{"compound": "OH-terminated amorphous SiO2 (4.1 OH nm⁻²)", "system": "reaction [C6H5O3P]H* + Ru(EtCp)2 → [C6H5O3P]Ru(EtCp)* + EtCpH (Ru(EtCp)2 = bis(ethylcyclopentadienyl)ruthenium) at a full inhibitor layer of phenylphosphonic acid (bound by PhPO3H2 + OH* → PC6H6O3* + H2O; 3.4 per nm²), simulation cell cross-section 1.45 nm²", "method": "HSE06-D3(BJ)//r2SCAN+rVV10", "remark": "not checked against measurements; from a constrained structure, not a true saddle; one patch of a glass that a learned potential made; the slab has a lower form", "transition-state energy referenced to the reactants at infinite separation [eV]": 1.88, "transition-state energy relative to the adsorbed state [eV]": 2.64}
{"compound": "bare tungsten(110)", "system": "reaction MoO2Cl2 → MoO2Cl* + Cl* at a full inhibitor layer of butanethiol (bound by BuSH → C4H9S* + ½ H2; 6.1 per nm²), less one molecule per cell,, simulation cell cross-section 1.48 nm²", "method": "optB88-vdW//r2SCAN+rVV10", "remark": "not checked against measurements; the inhibitors move aside, over an unknown barrier; the reference layer relaxed to a lower form; the top may be a constrained point on the way into the layer", "transition-state energy referenced to the reactants at infinite separation [eV]": -0.97}
{"compound": "OH-terminated amorphous HfO2 (6.7 OH nm⁻²)", "system": "reaction O-H* + Si(nPr)Cl3 → O-Si(nPr)Cl2* + HCl (Si(nPr)Cl3 = trichloro(propyl)silane), simulation cell cross-section 1.19 nm²", "method": "r2SCAN+rVV10", "remark": "this method missed its lab check on barriers; a higher saddle may lie on the way; one patch of a glass that a learned potential made; other bonds change too; the saddle may be that of another motion", "transition-state energy referenced to the reactants at infinite separation [eV]": -0.53, "largest on-path barrier, referenced to a local minimum along the path [eV]": 0.87}
{"compound": "bare ruthenium(0001)", "system": "reaction Ru(tmm)(CO)3 → C7H5O3Ru* + H* (by C-H scission; Ru(tmm)(CO)3 = tricarbonyl(trimethylenemethane)ruthenium) at a full inhibitor layer of butyltrihydroxysilane (bound by Si(nBu)(OH)3 → SiC4H11O3* + ½ H2; 5.1 per nm²), simulation cell cross-section 1.57 nm²", "method": "rev-vdW-DF2//r2SCAN+rVV10", "remark": "not checked against measurements; from a constrained structure, not a true saddle; the inhibitors move aside, over an unknown barrier", "transition-state energy referenced to the reactants at infinite separation [eV]": 3.90, "transition-state energy relative to the adsorbed state [eV]": 4.23, "ΔE‡ shift of the TS level by the inhibitor (inhibited − uninhibited, best site on each) [eV]": 6.93}
{"compound": "amorphous Si3N4 with 4.3 × 10¹⁴ F/cm² and 4.3 × 10¹⁴ NH/cm²", "system": "reaction N-H* + Ru(PhEt)(Et-chd) → N-Ru(PhEt)(Et-chd·H)* (Ru(PhEt)(Et-chd) = (1-ethyl-1,4-cyclohexadiene)(ethylbenzene)ruthenium), simulation cell cross-section 1.16 nm²", "method": "HSE06-D3(BJ)//r2SCAN+rVV10", "remark": "r2SCAN+rVV10 missed its lab check on barriers; a lower path may exist; its edge-sharing tetrahedra may be unusually reactive; one patch of a glass that a learned potential made; the saddle may be that of another motion; the slab has a lower form", "transition-state energy referenced to the reactants at infinite separation [eV]": 0.65}
{"compound": "bare TiN(100)", "system": "reaction [C4H10Si]H* + Ru(EtCp)2 → [C4H10Si]Ru(EtCp)* + EtCpH (Ru(EtCp)2 = bis(ethylcyclopentadienyl)ruthenium) at a full inhibitor layer of butylsilane (bound by SiH3(nBu) → SiC4H11* + ½ H2; 5.6 per nm²), 1.78 nm² cell", "method": "rev-vdW-DF2//r2SCAN+rVV10", "remark": "not checked against measurements; from a constrained structure, not a true saddle; other bonds change too", "transition-state energy referenced to the reactants at infinite separation [eV]": 7.44, "transition-state energy relative to the adsorbed state [eV]": 7.86}
{"compound": "bare Cu(111)", "system": "reaction Ru(PhEt)(Et-chd) → Ru(Et-chd)* + PhEt* (Ru(PhEt)(Et-chd) = (1-ethyl-1,4-cyclohexadiene)(ethylbenzene)ruthenium) at a full inhibitor layer of butanethiol (bound by BuSH → C4H9S* + ½ H2; 6.1 per nm²), 1.48 nm² cell", "method": "r2SCAN+rVV10", "remark": "not checked against measurements; a surface atom is drawn up, over an unknown barrier; its electronic state is in doubt; the top may be a constrained point on the way into the layer", "transition-state energy referenced to the reactants at infinite separation [eV]": 3.46, "ΔE‡ shift of the TS level by the inhibitor (inhibited − uninhibited, best site on each) [eV]": 3.91}
{"compound": "dimerized Si(100)-(2×1) slab bearing one NH2 per dimer along one side of the row and one H per dimer along the other", "system": "reaction [C4H9S]* + Ru(EtCp)2 → EtCp* + [C4H9S]Ru(EtCp) (Ru(EtCp)2 = bis(ethylcyclopentadienyl)ruthenium) at a full inhibitor layer of butanethiol (bound by BuSH + NH2* → C4H9S* + NH3; 3.4 per nm²), less one molecule per cell,, simulation cell cross-section 1.18 nm²", "method": "optB88-vdW//r2SCAN+rVV10", "remark": "not checked against measurements; a higher saddle may lie on the way; from a constrained structure, not a true saddle", "transition-state energy referenced to the reactants at infinite separation [eV]": 2.32}